Simulation summary

Si(100)-(2×1):F with F–Si–Si–F dimers, N atom (bonded to 3 Si of the surface) of reacted NF3 (split into N (on Si) and 3 × F (on Si)), at a coverage of 0.85/nm²; r2SCAN+rVV10 (remark: other products may be lower); shortest N–Si_surf bond distance 1.71 Å; longest adsorbate–surface N–Si bond 1.82 Å; vertical position with respect to the top non-H surface atom prior to adsorption -2.0 Å
bare β-Si3N4(0001), surface N atom (bonded to 3 Si; 0.4 Å below the adsorbate-free surface's top heavy atom) beside reacted CF4 (split into CF2 (on N) and 2 × F (on Si)), coverage 0.67 per nm²; r2SCAN+rVV10 (remark: the surface is metastable, as it has a lower form; other products may be lower); distance from N to its nearest bonded Si neighbour 1.67 Å; longest N–Si bond length 1.83 Å